## alpha′-Ag3In in Pm-3m, Si substituting for In, 1 in 8
DFT-r2SCAN results
remark: doubtful
density of states N(E) averaged over approximately E$_F$ ± 0.4 eV: 0.313 states/eV per atom

## tetragonal Fe$_2$B, Ag dopant on a Fe site, 1-in-16 replacement
EV93 results
density of states N(E) averaged over approximately E$_F$ ± 0.4 eV: 0.598 states/eV per atom
DOS spin polarization near E$_F$: -33.68 %
net spin magnetic moment per cell: 32.12 μB
maximum spin magnetic moment on a single atom: 2.344 μB